Computed values

We ran vdW-DF-cx on the orthorhombic Sr2IrO3(100) surface [Immm] (7.3 Å thick film) and found that its average DOS within approximately ±0.2 eV of the Fermi level is 0.360 states/eV per atom.

When the tetragonal HfZrTa2Si2(100) surface [I4mm] (9.5 Å thick film) is calculated with GGA-PBEsol, the average DOS within approximately ±0.2 eV of the Fermi level is 0.871 states/eV per atom.

We ran r2SCAN+SOC on the (010) surface of La2PtGa [P21/m] (13.0 Å film) and found that its average DOS within approximately ±0.2 eV of the Fermi level is 0.943 states/eV per atom.

We ran r2SCAN+D3(BJ)-ATM on the (110) surface of CaAg2In [Fm-3m] (4.9 Å film) and found that its average DOS within approximately ±0.2 eV of the Fermi level is 0.508 states/eV per atom.

We ran r²SCAN on the (100) surface of Ti3Ru4Al [I4/mmm] (10.7 Å film) and found that its average DOS within approximately ±0.2 eV of the Fermi level is 0.550 states/eV per atom.

When the (110) surface of Sr3NiAg [C2/m] (12.0 Å film) is calculated with GGA-PBEsol, the average DOS within approximately ±0.2 eV of the Fermi level is 0.776 states/eV per atom.

When the tetragonal YZrZn2(110) surface [P4/mmm] (4.8 Å thick film) is calculated with r2SCAN+SOC, the average DOS within approximately ±0.2 eV of the Fermi level is 1.194 states/eV per atom.

When tetragonal Zr2RuPd [P4/mmm] is calculated with WC, the average DOS within approximately ±0.2 eV of the Fermi level is 0.839 states/eV per atom and the average Fermi velocity is 4.164 10⁵ m/s.

We ran r2SCAN+rVV10 on ZrNbAlC [P-6m2] and found that its average DOS within approximately ±0.2 eV of the Fermi level is 0.368 states/eV per atom.

We ran vdW-DF2 on the tetragonal MoCoNi2Si5(100) surface [I-4m2] (7.5 Å thick film) and found that its average DOS within approximately ±0.2 eV of the Fermi level is 0.568 states/eV per atom.

When the tetragonal ZrIn2(001) surface [I41/amd] (6.8 Å thick film) is calculated with GGA-PBEsol (remark: doubtful), the average DOS within approximately ±0.2 eV of the Fermi level is 0.504 states/eV per atom.

We ran HSE on monoclinic BaCuSn [C2/m] and found that its average DOS within approximately ±0.2 eV of the Fermi level is 0.480 states/eV per atom.